DFT results

According to r2SCAN+rVV10, the reaction GeCl4(g) → GeCl3* + Cl* (dissociative adsorption) at neighbouring atoms of two dimers in one row (bare Si and bare Si) on otherwise H-passivated Si(001)-2×1 surface (2.36 nm² simulation cell) has a d(Ge–Si) at the TS (bond formed) of 2.96 angstrom, a d(Cl–Si) at the TS (bond formed) of 3.48 angstrom, a R(Ge-Cl) in the transition-state geometry, bond broken of 2.17 angstrom and a lower bound on the size of the imaginary frequency along the reaction coordinate at the TS of 66 1/cm.